La diffusing by the vacancy mechanism in TaSi2 (P6222) (Si-site substitutional–vacancy pair, vacancy also on the Si site) was studied in PBEsol on r²SCAN geometries (remark: the same calculation in r2SCAN missed its lab check), where its E_a for diffusion at constant c_v equals 0.03 eV.

Na diffusing by the vacancy mechanism in Ti2N (P42/mnm) (Ti-site substitutional–vacancy pair, vacancy also on the Ti site) was studied in optB86b-vdW on r²SCAN geometries (remark: the same calculation in r2SCAN missed its lab check), where its E_a for diffusion at constant c_v equals 1.93 eV.

Cr diffusing by the vacancy mechanism in Ti2AlN (P63/mmc) (Al-site substitutional–vacancy pair, vacancy also on the Al site) was studied in PBEsol on r²SCAN geometries (remark: the same calculation in r2SCAN missed its lab check), where its E_a for diffusion at constant c_v equals 0.89 eV.

Sn diffusing by the vacancy mechanism in PtAl2 (Fm-3m) (Al-site substitutional–vacancy pair, vacancy also on the Al site) was studied in r2SCAN (remark: this method missed its lab check), where its E_a for diffusion at constant c_v equals 0.88 eV.

Within optB86b-vdW on r²SCAN geometries, Rh migration by the vacancy mechanism in HfN (Fm-3m) (on N's site, paired with a vacancy of N) (remark: the same calculation in r2SCAN missed its lab check) is found to have an E_a for diffusion at constant c_v of 3.29 eV.

Ru diffusing by the vacancy mechanism in Pd2Si (P-62m) (Pd-site substitutional–vacancy pair, vacancy also on the Pd site) was studied in r2SCAN (remark: this method missed its lab check), where its E_a for diffusion at constant c_v equals 1.31 eV.

Within r2SCAN, Cr diffusing by the vacancy mechanism in TiB2 (P6/mmm) (Ti-site substitutional–vacancy pair, vacancy also on the Ti site) (remark: this method missed its lab check; may not be converged with the cell's size) is found to have an E_a for diffusion at constant c_v of 5.43 eV.

Re diffusing by the vacancy mechanism in NbC (Fm-3m) (Nb-site substitutional–vacancy pair, vacancy also on the Nb site) was studied in r2SCAN (remark: this method missed its lab check), where its E_a for diffusion at constant c_v equals 4.06 eV.